compound	space group	theory	V_0 (AFQMC) [Å³/atom]	bulk modulus from auxiliary-field quantum Monte Carlo [GPa]
cubic potassium sodium antimonide (KNa2Sb)	Fm-3m	AFQMC on the volume (with the RPA's size correction and r2SCAN+rVV10's curve)	28.40	22